Formula; Case; Functional; Remark; Result
Cu GB diffusion in fcc Rh (along the Σ3(111)[1-10] STGB); -; PBEsol; the same calculation in r2SCAN missed its lab check; "activation energy including any defect formation (along [1-10]) 3.45 eV; activation energy including any defect formation (along [11-2]) 3.45 eV; activation energy in the easiest direction minus the bulk's -0.33 eV; activation energy in the easiest direction minus the bulk's, plus the segregation energy -0.44 eV"
3C-carborundum; Al_Si–C_Si pair, lowest formation energy configuration for each q; HSE06; not checked against measurements; "transition level above valence band (0/-1) 0.47 eV; pressure coefficient of the transition level's height above the valence band (0/-1) 0 meV/GPa; pressure coefficient of the transition level's depth below the conduction band (0/-1) -2 meV/GPa"
unmodified silver (111); ordered monolayer of the alkyne C20H38 (R-C≡CH → RCC* + ½ H2, R = octadecyl), areal density 4.63 nm⁻², 1-molecule supercell; r²SCAN+rVV10 on rev-vdW-DF2 geometries; "this kind of calculation missed its lab check; such changes were mostly too negative"; change in work function on coating -1.59 eV
H_i in the subsurface of the TiN(100) face; 1.4 H nm⁻², minimum-energy subsurface site no deeper than 2.15 Å; rev-vdW-DF2; -; "height of H above the clean surface's top atoms -0.43 Å; distance from H to the nearest N 1.06 Å; distance from H to the nearest Ti 1.91 Å; Bader charge of H 0.11 e"
elemental silicon (Si); Ga_Si–Co_i pair, charge 0, spin 1, about C3v symmetry, nucleus: Ga with 4 Si at 2.35 to 2.45 Å and 1 Co at 2.43 Å, part of the defect, 2.43 Å from the atom with the most spin; DD-PBE0 on HSE06 geometries; the isotropic part lacks core polarization; "isotropic ⁶⁹Ga hyperfine coupling a -4.97 MHz; axial ⁶⁹Ga hyperfine coupling b (A∥ = a + 2b) -7.14 MHz"
loss of Cl⁻ from TaClBr4 on gas-phase electron attachment to leave neutral TaBr4; -; CCSD(T)//ωB97X-D3(BJ); not checked against measurements; thermochemical threshold energy at 0 K -0.04 eV
Cu migration along the Σ5 (210)[001] symmetric tilt grain boundary in fcc Ir; -; r2SCAN; this method missed its lab check; "energy of the substitutional Cu above the most stable state of Cu there 0.00 eV; energy of the pair of substitutional Cu and a vacancy on Ir sites above the most stable state of Cu there 1.21 eV; energy of the Cu interstitial or interstitialcy above the most stable state of Cu there 0.55 eV"
Cd-site-doped CdTe (F-43m) with 4.5×10²⁰ Cu atoms per cm³ (3.12% of that sublattice); ordered neutral dopants, undoped-host lattice (r2SCAN+rVV10), site sym. -43m; r2SCAN; not checked against measurements; "mean nearest-neighbor distance of Cu 2.598 Å; displacement of Cu from the lattice site 0.00 Å; mean nearest-neighbor distance of the replaced atom in the undoped host 2.822 Å"
bare monoclinic HfO2(001); "surface Hf atom (bonded to 6 O, and to Cl of the adsorbate; 1.0 Å below the adsorbate-free surface's top heavy atom) beside reacted Si2Cl6 (split into Cl4Si2 (on O) and 2 × Cl (on Hf)), coverage 0.95 per nm²"; r²SCAN on r²SCAN+rVV10 geometries; "the surface is metastable, as it has a lower form; other products may be lower"; "Bader charge of Hf (ground state) 2.62 e; Bader charge of Hf (with the core hole, counting its charge) 2.73 e"
polar Pca2_1 ZrO2(001) slab between the N faces of two MoN(0001) electrodes shorted together; 8 cation layers thick, NiAs-type MoN strained to match the film, abrupt interfaces, single domain, polarization referenced to cubic fluorite; PBEsol on r²SCAN+rVV10 geometries; "the same calculation in r2SCAN+rVV10 missed its lab check; the electrode is strained by up to 7.6%; an electrode reconstructed; includes any change in the interface's bonding"; change in the electron barrier on polarization switching (pointing away from the electrode minus toward it) -1.64 eV
Zr substituting for Rh at the Σ3 (112)[1-10] symmetric tilt grain boundary in CsCl-type RhAl; one solute atom per 0.87 nm²; RPBE; not checked against measurements; segregation energy from a substitutional site in bulk RhAl (negative if bound) (most stable site) -1.20 eV
sapphire (aluminum(III) oxide); point defect Ag_Al, charge 0, spin 1, about C3 symmetry, nucleus: Al with 6 O at 1.85 to 1.97 Å, 2.84 Å from the atom with the most spin, mean of 3 alike; PBEsol on HSE06 geometries; -; "quadrupole coupling eQVzz/h of ²⁷Al -1.83 MHz; net spin on the atom (in its Voronoi cell) -0.002 electrons"
cubic yttrium sesquioxide; point defect Sb_Y, defect charge +1, S = 1/2, Y position (6 × O, d_avg = 2.28 Å), ~C3 point symmetry; PBEsol on HSE06 geometries; this charge is never the stable one; "net spin on all the O atoms 0.67 electrons; net spin on all the Sb atoms 0.25 electrons; net spin on all the Y atoms 0.09 electrons"
(101) surface of α-cristobalite SiO2 with 4.9 Q³ silanols/nm²; band of the symmetric C-H stretch of CH3 bonded to Si (3 modes per cell) at the reacting site before the step O-SiMe3* + BCl3 → O-BCl2* + SiMe3Cl (earlier: SiMe3(NMe2) binds at O-H and loses NMe2 as HNMe2), cell area 1.6 nm²; r²SCAN+rVV10; not checked against measurements; infrared intensity (per cell, field normal to the surface) 2.1 km/mol
a-InGaO (In:Ga = 1:1); "In atom (bonded to 5 O; 3.40 Å from the defect) at an O vacancy (charge +2; the missing O was bonded to 2 In and 1 Ga; nearest metals In at 2.3 Å, In at 2.4 Å, Ga at 3.3 Å, In at 3.4 Å and In at 3.6 Å)"; LAK on r²SCAN geometries; "such values missed their lab check, which had only other elements; a learned potential made the glass"; quadrupole coupling C_Q of ¹¹⁵In 91 MHz
a-In–Ga–Zn–O with cation ratio In:Ga:Zn = 2:1:3; "Ga atom (bonded to 4 O; 2.68 Å from the defect) at an O vacancy holding two H (charge +2; as one H on metal and a hydroxyl; the missing O was bonded to 1 Ga and 3 Zn; nearest metals Zn at 1.9 Å, Zn at 2.0 Å, Zn at 2.3 Å, Ga at 3.1 Å and Zn at 3.4 Å)"; r2SCAN; "not checked against measurements; a learned potential made the glass; without the cell's charged background, about 0.2 eV higher per unit of positive charge; with the core hole its sign may differ"; "initial-state Ga 1s binding-energy shift (relative to its element's mean in the defect-free film) -0.21 eV; initial-state Ga 1s binding-energy shift (relative to the same atom without the defect) -0.01 eV"
breaking of the Si-Si bond in SiH2(NH2)-SiH3 by HF in water (silicon-rich nitride modelled as a cluster); 3 extra explicit H2O, [etchant] = 1 M, associative pathway; LC-ωPBE-D3(BJ)/SMD//B3LYP-D4; this method missed its lab check; Gibbs energy of the product complex relative to the separated reactants (25 °C) -133.7 kJ/mol
a-GaZnO (Ga:Zn = 5:1); "Ga atom (bonded to 4 O; 3.52 Å from the defect) at an O vacancy (charge +2; the missing O was bonded to 3 Ga and 1 Zn; nearest metals Zn at 2.3 Å, Ga at 2.4 Å, Ga at 2.5 Å, Ga at 2.6 Å and Ga at 3.2 Å)"; LAK on r²SCAN geometries; "such values missed their lab check; a learned potential made the glass; includes a lasting rearrangement of the glass"; quadrupole coupling C_Q of ⁷¹Ga -14.8 MHz
an O vacancy near the interface of orthorhombic HfO2(100) on amorphous Al2O3; 5.8 Å into the orthorhombic HfO2 from interface 2, at a site bonded to 3 Hf; HISS; "one site in one model; the same calculation in HSE06 missed its lab check"; "transition level above valence band of orthorhombic HfO2 (+2/+1) 4.29 eV; transition level above valence band of orthorhombic HfO2 (+1/0) 4.80 eV; transition level above valence band of orthorhombic HfO2 (0/-2) 6.17 eV"
a-InZnO (In:Zn = 1:2); "O atom (bonded to 1 In and 3 Zn; 3.08 Å from the defect) at an O vacancy (charge +2; the missing O was bonded to 4 Zn; nearest metals Zn at 2.0 Å, Zn at 2.4 Å, Zn at 2.8 Å, Zn at 2.8 Å and Zn at 3.1 Å)"; LAK on r²SCAN geometries; "such values missed their lab check; a learned potential made the glass; includes a lasting rearrangement of the glass"; quadrupole coupling C_Q of ¹⁷O -2.24 MHz
the reaction MoCp(CO)* → Mo(CO)* + (Cp)* on Mo(111); -; harmonic transition-state theory on r²SCAN+rVV10//rev-vdW-DF2; "the same calculation in rev-vdW-DF2 missed its lab check on barriers; an adsorbate's ring lies on the surface, and has nearly left its metal"; "log10 of the forward rate constant in s⁻¹ (200 °C) 5.6; log10 of the forward rate constant in s⁻¹ (300 °C) 6.9; log10 of the forward rate constant in s⁻¹ (400 °C) 7.7"
gallium mononitride (GaN); Cd_Ga–Si_Ga pair, charge +1, spin 1/2, about C1 symmetry, nucleus: Ga with 4 N at 1.93 to 1.95 Å, 1.95 Å from the atom with the most spin, the lower in isotropic coupling's size of 2 such; r²SCAN on HSE06 geometries; -; "quadrupole coupling eQVzz/h of ⁶⁹Ga 12.0 MHz; net spin on the atom (in its Voronoi cell) -0.005 electrons"
copper (110) (clean starting surface, added chlorine coverage 5.6 nm⁻²); recoil ejection of Cl from the surface, Cl recoil perpendicular to and away from the surface, outermost site, 2 Cl–Cu surface bonds, cell area 0.72 nm², 0 K; r²SCAN+rVV10 on r²SCAN geometries; the same calculation in r2SCAN missed its lab check on differences between elements' cohesive energies; frozen-atom removal energy (to take neutral Cl far away with every atom frozen) 3.83 eV
gaseous SiEt(NMe2)2; name: bis(dimethylamido)(ethyl)silicon; G0W0@ωB97X-D3(BJ)//ωB97X-D3(BJ); not checked against measurements; "binding energy of occupied level 7 (counted from the highest, with levels of like energy grouped) 11.1 eV; binding energy of occupied level 8 (counted from the highest, with levels of like energy grouped) 12.2 eV; binding energy of occupied level 9 (counted from the highest, with levels of like energy grouped) 12.4 eV; binding energy of occupied level 10 (counted from the highest, with levels of like energy grouped) 13.0 eV; binding energy of occupied level 11 (counted from the highest, with levels of like energy grouped) 13.7 eV; binding energy of occupied level 12 (counted from the highest, with levels of like energy grouped) 13.8 eV"